Calculated properties

## amorphous ternary oxide containing indium and zinc in a mole ratio of 1 to 2, Zn atom (bonded to 4 O and 1 H; to 5 O without the defect; 1.93 Å from the defect) at an O vacancy holding two H (charge 0; as two H on metals; the missing O was bonded to 2 In and 2 Zn; nearest metals In at 2.1 Å, Zn at 2.2 Å, Zn at 2.4 Å, In at 2.8 Å and Zn at 3.0 Å)
LAK on r2SCAN geometries results
remark: such values missed their lab check; a learned potential made the glass; includes a lasting rearrangement of the glass
C_Q(⁶⁷Zn): 10.0 MHz

## Sc_Ta defect at a depth of 3.7 Å in N-terminated ε-TaN(10-11)
r2SCAN+rVV10 on rescaled rev-vdW-DF2 geometries results
remark: the same calculation in rev-vdW-DF2 missed its lab check on pure metals
substitution energy E_sub (Sc on the Ta site, elemental solid reference states): -1.27 eV

## beta-Ga2O3 (C2/m), Ca on Ga's site next to Li on Ga's site, charge -2, spin 1/2, on the Ga site with 4 O at a mean 1.84 Å and the Ga site with 6 O at a mean 2.00 Å, about C1 symmetry, nucleus: O with 1 Ga at 1.93 Å, 1 Li at 1.95 Å and 1 Ca at 2.28 Å, with the most spin
r2SCAN on HSE06 geometries results
remark: in a test radical the isotropic part was over 25% off the all-electron value
¹⁷O A_iso: -92.6 MHz
axial component of the ¹⁷O hyperfine tensor, (A∥ − A_iso)/2: -124 MHz

## Pca2₁ HfO₂ with 6.25% Ba on cation sites, compensated by vacancies on 3.12% of O sites, (111) film, +2% biaxial strain, one Hf₃₀Ba₂O₆₂ SQS
r2SCAN+rVV10 results
crystal volume per cation-sublattice site: 34.30 Å^3
mean polar displacement of the anions from their fluorite sites: 0.217 Å
average biaxial film stress σf (compressive negative): 3.1 GPa

## H-terminated Si(100)-(2×1) with one H per dimer atom, reaction Si-H* + Sb(OEt)3 → Si-Sb(OEt)2* + EtOH (ligand exchange on a hydrogen-ended surface), in-plane supercell area 1.18 nm²
HSE06-D3(BJ)//r2SCAN+rVV10 results
remark: not checked against measurements; includes a rearrangement after desorption
max(Ej − Ei) over all states i and later states j of the reaction path, including the desorbed state: 0.84 eV

## Ge(100)-(2×1), with one OH and one H on each dimer, and every OH on the same side of the row, after replacing 2.3 OH per nm² by Cl, reaction OH(surface) + 1/2 Cl2(g) → Cl(surface) + 1/2 O2(g) + 1/2 H2(g), 1.28 nm² cell
r2SCAN+rVV10 results
remark: this method missed its lab check on metals
average reaction energy from zero to this coverage: 0.92 eV

## θ-Al₂O₃ (C2/m, monoclinic), F–F defect pair (F_O–F_O), charge +1, spin 1/2, on the O site with 3 Al at a mean 1.83 Å and the O site with 3 Al at a mean 1.79 Å, about C1 symmetry, nucleus: Al with 2 O at 1.76 to 1.77 Å and 2 F at 1.85 to 1.90 Å, with the most spin
HSE06 results
remark: this charge is never the stable one
quadrupole coupling constant CQ(²⁷Al): 18.2 MHz
η_EFG: 0.55
atomic spin population (Voronoi partitioning): 0.328 electrons
integrated s spin density inside the atomic PAW sphere: 0.081 electrons
p contribution to the site's PAW-sphere spin magnetisation: 0.069 electrons
d-orbital spin population in the atom's PAW sphere: 0.016 electrons

## amorphous ternary oxide containing gallium and zinc in a mole ratio of 1 to 2, O atom (bonded to 4 Zn at 1.85 to 2.48 Å), sample 4, generated by quenching, no defect introduced
LAK on r2SCAN geometries results
remark: such values missed their lab check; a learned potential made the glass
C_Q (e²qQ/h) of ¹⁷O: 3.04 MHz

## planar-constrained hexagonal h-GaN with 4.17% of the cations replaced by Fe, zero pressure, one Ga₄₆Fe₂N₄₈ SQS
r2SCAN results
remark: not checked against measurements
a lattice parameter: 3.306 Å
unit-cell parameter c: 4.736 Å

## Al₄Sb₃As (P-43m, cubic), Fe at an interstitial site, alloy with an ordered atomic arrangement
DD-RSH-CAM results
remark: a lower state may be missing; this method missed its lab check
highest stable charge q: 2 e
lowest stable charge state: 0.00 e

## amorphous ternary oxide containing indium and gallium in a mole ratio of 1 to 5, O atom (bonded to 1 In and 2 Ga at 1.84 to 2.24 Å), sample 8, generated by quenching, no defect introduced
r2SCAN with semicore states results
remark: such values missed their lab check; a learned potential made the glass
C_Q (e²qQ/h) of ¹⁷O: 5.54 MHz

## AsH3 adsorbed on bare InP(110), coverage 0.68 per nm², intact
r2SCAN+rVV10 results
remark: this method missed its lab check
E_slab+ads − E_slab − E_ads,free: -0.65 eV

## bare monoclinic HfO2(001), surface Hf atom (bonded to 4 O, and to F of the adsorbate; 0.9 Å below the adsorbate-free surface's top heavy atom) beside intact adsorbed BF3, coverage 0.95 per nm²
r2SCAN+rVV10 results
remark: the surface is metastable, as it has a lower form; partly dissociated, with a bond stretched by over 18%; at best metastable, as a reacted form is lower; a bond of the surface opens
shortest Hf–O bond: 1.90 Å
longest Hf–O bond length: 2.13 Å
length of the Hf-F bond to the adsorbed species: 2.08 Å

## V_Al near the SiO₂/Al₀.₂₅Ga₀.₇₅N interface on the polar faces of Al₀.₂₅Ga₀.₇₅N, d = 3.1 Å from interface 1 on the Al₀.₂₅Ga₀.₇₅N side, metal-polar Al₀.₂₅Ga₀.₇₅N (0001) contacting SiO₂, 4×N coordination
HSE06 results
remark: one site in one model; not converged with the cell's size; this method missed its lab check
vertical transition level relative to the valence band maximum of Al₀.₂₅Ga₀.₇₅N, q = -1 → -2: 2.60 eV
reorganisation energy released in charge state -2 after vertical charge transition from -1: 0.73 eV
vertical transition level relative to the valence band maximum of Al₀.₂₅Ga₀.₇₅N, q = -2 → -1: 1.23 eV
reorganisation energy released in charge state -1 after vertical charge transition from -2: 0.64 eV
mass-weighted displacement ΔQ between charge states -1 and -2: 2.3 amu^½ Å

## cleavage of the Zr–O bond by aqueous H₂PO₄⁻ in the Zr(OH)₃-OZr(OH)₃ cluster model of ZrO₂, 3 additional explicit water molecules, 1 M etchant, pathway in which the metal first binds the incoming group
LC-ωPBE-D3(BJ)/SMD//B3LYP-D4 results
remark: this method missed its lab check; includes the metal's uptake of water; the metal may hold too few waters; forms with a further bridge, which can be much lower, were left out
Gibbs energy change ΔG for forming the prereaction complex from the separated reactants at 25 °C: -76.2 kJ mol⁻¹
Gibbs free energy of the first transition state (Zr-O bond formation and H transfer) relative to the separated reactants at 25 °C: -71.5 kJ mol⁻¹
Gibbs free energy change at 25 °C from the separated reactants to the second intermediate, with the bond intact and a new non-water ligand on the metal center: -88.4 kJ mol⁻¹
Gibbs energy ΔG of the Zr–O bond-breaking transition state TS3 at 25 °C referenced to infinitely separated reactants: -70.5 kJ mol⁻¹
Gibbs energy ΔG of the post-reactive complex relative to the reactants at infinite separation (25 °C): -101.9 kJ mol⁻¹

## a-SiO₂ at a surface coverage of 4.1 OH/nm², reaction O-H* + O-Ti(C5H5)(NMe2)2* → (O)2Ti(C5H5)(NMe2)* + HNMe2 (later ligand exchange; following O-H* + TiCp(NMe2)3 → O-Ti(C5H5)(NMe2)2* + HNMe2; the grafted Ti is bonded to one O of the surface), A_cell = 1.45 nm²
r2SCAN+rVV10 results
remark: this method missed its lab check on barriers; one patch of a glass that a learned potential made
Ea: 0.31 eV
reverse activation energy relative to the adsorbed products: 0.75 eV
overall barrier Eb (biggest climb from any state to a downstream state, up to and including desorption): 0.49 eV